Computed values

[LDA] orthorhombic ordered MgSb0.5As1.5 [Cmc21, no. 36] (remark: doubtful: it includes the strain energy of another functional's geometry): E_f = -0.19 eV per atom
[LDA] (101) tetragonal Co2Se2Tl surface [I4/mmm, no. 139], 10.9 Å film: vacuum work function = 4.64 eV
[MS0] orthorhombic Al7CaNi5 [Imm2, no. 44], neutral Al_{Ni} defect (next to 6 Al and 4 Ni), 26-atom cell, from the pure elements (remark: doubtful: it includes the strain energy of another functional's geometry): defect formation enthalpy ΔHf = -0.14 eV
[BEEF-vdW] tetragonal Nb14WZn [P4/mmm, no. 123], neutral Zn_{Nb} defect (site 2 of 5), 32-atom cell, from the pure elements (remark: doubtful: it includes the strain energy of another functional's geometry): defect formation enthalpy ΔHf = -0.06 eV
[HSE06] monoclinic Al3As5Ga3N [Pm, no. 6], neutral N_{Ga} defect (site 1 of 3), 24-atom cell, from the pure elements (remark: doubtful: it includes the strain energy of another functional's geometry): defect formation enthalpy ΔHf = 4.65 eV
[rev-vdW-DF2] WMn2Si [P4/mmm], neutral W vacancy, 32-atom cell (remark: doubtful): net μ_spin per cell = 6.074 μB
[r2SCAN] tetragonal Mo2N3Ti2 [I4/mmm, no. 139], neutral V_{N} defect (next to 4 Mo and 2 Ti), 35-atom cell, from the pure elements: defect formation enthalpy ΔHf = 2.44 eV
[r2SCAN] tetragonal CoPd3 [P4/mmm, no. 123]: DOS within ~0.2 eV of EF = 0.938 states/eV per atom, mean carrier speed at the Fermi energy = 3.987 10⁵ m/s, electron spin polarization in an energy window around EF = -62.85 %, maximum local spin moment = 2.267 μB; vs measured: CoPd3 (phase not stated): ordered moment = 1.92 μB (for Co, neutron diffraction)
[PBEsol] tetragonal Mg5Zn [P4/mmm, no. 123], neutral V_{Mg} defect (site 2 of 3), 54-atom cell, Zn-rich (remark: doubtful): defect formation enthalpy ΔHf = 0.94 eV
[r2SCAN] rhombohedral GaIn2N3 [R3, no. 146], Al_{Ga} defect (site 2 of 2), 1 in 8: lattice constant a = 5.919 angstrom, unit cell dimension c = 16.66 angstrom, average distance from the dopant site to its 4 nearest neighbors = 1.935 angstrom, volumetric strain based on volume per atom = -0.354 %
[HISS] monoclinic CGe2Si13 [Cm, no. 8], neutral V_{Si} defect (site 2 of 13), 32-atom cell: DOS within ~0.4 eV of EF = 0.082 states/eV per atom
[r²SCAN+D3(BJ)+SOC] orthorhombic AgAl2Cu2Pt3 [Pmmm, no. 47], neutral V_{Al} defect, 32-atom cell, from the pure elements (remark: doubtful: it includes the strain energy of another functional's geometry): defect formation enthalpy ΔHf = 2.40 eV
[WC] (11-20) rhombohedral ordered Mg0.25Cd0.25Hg0.5Te surface [R3m, no. 160], 6.9 Å film: electron affinity = 3.62 eV
[r2SCAN] monoclinic FeNbTa4 [C2/m, no. 12]: net magnetic moment μ = 0.09 Bohr magnetons per atom
[HSE06] (11-20) rhombohedral As2BaLi4 surface [R-3m, no. 166], 11.1 Å film: calculated direct band gap = 1.577 eV
[PBEsol] monoclinic ordered ZnAl0.5In1.5SiN4 [C2, no. 5] (remark: doubtful: it relaxed to a cell whose proportions differ from the given one's by over 8%): effective mass of electrons = 0.20 m_e